Simulation summary

1. hexagonal lanthanum sesquioxide, H–Hf defect pair (Hᵢ–Hf_La), charge 0, at a 4-fold site of O, Cs symmetry, local vibrational mode: the highest of 5: r2SCAN isotope shift of the harmonic wavenumber (D in place of the defect's H) -302.6 cm-1, harmonic H/D wavenumber ratio (D in place of the defect's H) 1.388
2. monoclinic zirconium(IV) oxide, Hf–C defect pair (Hf_Zr–C_O), charge +4, at a 3-fold site of O, C1 symmetry, local vibrational mode: the 2nd highest of 3, an asymmetric O-C-O stretch: r2SCAN (remark: its lab check passed, but had no case like this; the structure may be metastable in r2SCAN) isotope shift of the harmonic wavenumber (¹³C in place of ¹²C at the defect's C) -30.2 cm-1, isotope shift of the harmonic wavenumber (¹⁸O in place of ¹⁶O at an O 1.32 Å from the defect's C) -16.8 cm-1
3. AlAs (aluminium arsenide), H–vacancy defect pair (Hᵢ–V_As), charge +2, C3v symmetry, local vibrational mode: the highest of 3, mainly a stretch of Al-H: r2SCAN isotope shift of the harmonic wavenumber (D in place of the defect's H) -431.2 cm-1, harmonic H/D wavenumber ratio (D in place of the defect's H) 1.390